Simulation summary

(102)-oriented orthorhombic SrPdIn3 surface (Pnma, no. 62) by r²SCAN → work function 3.44 eV
(211)-oriented cubic Co2AlGe surface (Fm-3m, no. 225) by r²SCAN → work function 4.48 eV
(10-1)-oriented monoclinic ZrNb2C2 surface (C2/c, no. 15) by r²SCAN → work function 3.97 eV
(10-12)-oriented hexagonal LaCo4B surface (P6/mmm, no. 191) by r²SCAN → work function 3.59 eV
(110)-oriented tetragonal Ti2Cu surface (I4/mmm, no. 139) by r²SCAN → work function 4.01 eV
Al5Si (Cmmm), (110) surface by r²SCAN → work function 4.38 eV
(110)-oriented tetragonal CuAuSn surface (I4/mmm, no. 139) by r²SCAN → work function 4.48 eV
(12-34)-oriented trigonal Sc3Cu2Ga surface (P-3m1, no. 164) by r²SCAN → work function 3.49 eV
(110)-oriented Cu3Au-type MnZn3 surface by r²SCAN → work function 4.35 eV
(110)-oriented tetragonal EuGa4 surface (I4/mmm, no. 139) by r²SCAN → work function 3.81 eV
(12-32)-oriented rhombohedral Zr2NiAl3 surface (R-3m, no. 166), spin-unpolarized by GGA-PBEsol → work function 3.97 eV
BaCoSi2 (Pmmn), (001) surface, no spin by r²SCAN → work function 1.53 eV
(110)-oriented tetragonal Ti3Pd5 surface (P4/mmm, no. 123) by r²SCAN → work function 4.34 eV
(21-30)-oriented hexagonal Nb2Mn3Ni surface (P63/mmc, no. 194) by r²SCAN → work function 3.97 eV
(081)-oriented orthorhombic Ta3Nb2B6 surface (Cmmm, no. 65) by r²SCAN → work function 4.59 eV
Nb4Fe3 (P6/mmm), (10-11) surface by r²SCAN → work function 3.53 eV